Computed values

We ran r²SCAN on the (100) surface of K4AgCl5 (space group I4) (14.3 Å film) and found that its CBM depth below vacuum is 1.74 eV.

We ran DFT-LDA on the (010) surface of InGaPAs (space group Pmm2) (18.3 Å film) and found that its CBM depth below vacuum is 4.44 eV.

When a (001) slab of SnPb₄Te₅ (space group #139) (thickness t = 16.0 Å) is calculated with GGA-PBEsol, the CBM depth below vacuum is 3.87 eV.

When a (010) slab of Ag₂GeTe₃ (space group #36) (thickness t = 7.6 Å) is calculated with GGA-PBEsol, the CBM depth below vacuum is 4.41 eV.

When a sheet of Sc2Sb2Se3Te3 is calculated with LAK (remark: doubtful), the CBM depth below vacuum is 3.90 eV.

We ran r²SCAN on a (010) slab of NbGaO₄ (space group #13) (thickness t = 16.7 Å) and found that its CBM depth below vacuum is 4.36 eV.

When a sheet of InClBr₂ (space group #5) (layer count 2) is calculated with r²SCAN, the CBM depth below vacuum is 4.16 eV.

When a (112̄0) slab of NaCsPH (space group #156) (thickness t = 10.2 Å) is calculated with r²SCAN, the CBM depth below vacuum is 1.68 eV.

We ran HSE on a sheet of ZrCu₂S₃ and found that its CBM depth below vacuum is 4.44 eV.

We ran vdW-DF2 on a (112̄0) slab of Zn₃CdMgTe₅ (space group #160) (thickness t = 8.8 Å) and found that its CBM depth below vacuum is 4.01 eV.

We ran GGA-PBEsol on a (001) slab of HgMgO₂ (space group #15) (thickness t = 8.0 Å) and found that its CBM depth below vacuum is 3.58 eV.

We ran rMS-RPBEl on Ti-site Zr in a sheet of TiCl₂ (1 of 12 replaced) and found that its CBM depth below vacuum is 3.05 eV.

When the (100) surface of In4GaNAs4 (space group I-4) (9.1 Å film) is calculated with HSE03, the CBM depth below vacuum is 3.89 eV.

In experiments on Al2O3 (phase not stated), the electron affinity is 1.92 eV. We ran HSE on a (001) slab of Al₂O₃ (space group #14) (thickness t = 10.1 Å) and found that its CBM depth below vacuum is 4.34 eV.

We ran DFT-LDA on Te substituting for Se (site 2 of 5) in a sheet of W2Mo3Se10 (1 in 20) (remark: doubtful) and found that its CBM depth below vacuum is 3.99 eV.

When the (100) surface of CsLiCdTe2 (space group I-4m2) (9.2 Å film) is calculated with N12-SX, the CBM depth below vacuum is 2.52 eV.

When a (110) slab of Sn₄CdTe₅ (space group #79) (thickness t = 20.9 Å) is calculated with r²SCAN, the CBM depth below vacuum is 4.34 eV.

We ran DFT-LDA on a sheet of Mo₄TiS₈Se₂ (remark: doubtful) and found that its CBM depth below vacuum is 5.90 eV.

When a (112̄0) slab of Cd₂PbSTe₂ (space group #156) (thickness t = 11.7 Å) is calculated with TASK, the CBM depth below vacuum is 2.62 eV.

When a sheet of SnGeS₂Se₂ (space group #11) (1 ML) is calculated with rev-vdW-DF2 (remark: doubtful), the CBM depth below vacuum is 5.81 eV.

When a (010) slab of Ga₂In₂P₃As (space group #8) (thickness t = 4.0 Å) is calculated with r²SCAN, the CBM depth below vacuum is 3.66 eV.

When a (112̄0) slab of Sn₂SrAs₂ (space group #166) (thickness t = 4.2 Å) is calculated with HISS+SOC, the CBM depth below vacuum is 3.57 eV.

When a (010) slab of TiZrTe₃ (space group #11) (thickness t = 7.6 Å) is calculated with SCAN+rVV10, the CBM depth below vacuum is 4.61 eV.

We ran HSE on a (110) slab of CuYP (space group #109) (thickness t = 5.5 Å) and found that its CBM depth below vacuum is 3.02 eV.